Calculated properties

[r2SCAN] Hf₂N₂S in P-3m1, No. 164: net magnetic moment μ = 0.00 Bohr magnetons per atom
[HSE06] SrZnPF in P4/nmm, No. 129: net magnetic moment μ = 0.00 Bohr magnetons per atom
[rev-vdW-DF2] BeIBr in Pmm2: net magnetic moment μ = 0.00 Bohr magnetons per atom
[PBE] Cu2ZnHfTe4 in P-42m: net magnetic moment μ = 0.00 Bohr magnetons per atom
[r2SCAN] Lu₂B in P-3m1, No. 164: net magnetic moment μ = 0.00 Bohr magnetons per atom
[r2SCAN+rVV10] Cs2TeSe4 in Cmcm: net magnetic moment μ = 0.00 Bohr magnetons per atom
[PBEsol] NaLi₂PdAg₂ in P4/mmm, No. 123: net magnetic moment μ = 0.00 Bohr magnetons per atom
[r2SCAN+rVV10] CuAuBr₄ in P4₂/m, No. 84: net magnetic moment μ = 0.00 Bohr magnetons per atom
[r2SCAN+rVV10] ZnSb₂ in C222₁, No. 20: net magnetic moment μ = 0.00 Bohr magnetons per atom
[r2SCAN+rVV10] NaBe₂(BO₃)F₂ in R-3c, No. 167: net magnetic moment μ = 0.00 Bohr magnetons per atom
[r2SCAN] NiAs₂O₆ in P-31m, No. 162: net magnetic moment μ = 0.00 Bohr magnetons per atom
[HSE06] Ca₂(CN₂)F₂ in P-1, No. 2: net magnetic moment μ = 0.00 Bohr magnetons per atom
[r2SCAN] Ca₂ZrTiO₆ in R3, No. 146: net magnetic moment μ = 0.00 Bohr magnetons per atom
[r2SCAN] Na₂CaGeO₄ in P2₁2₁2, No. 18: net magnetic moment μ = 0.00 Bohr magnetons per atom
[PBE] Ta₈Al in I4/mmm, No. 139: net magnetic moment μ = 0.00 Bohr magnetons per atom
[r2SCAN] CdZn2TeO6 in R3: net magnetic moment μ = 0.00 Bohr magnetons per atom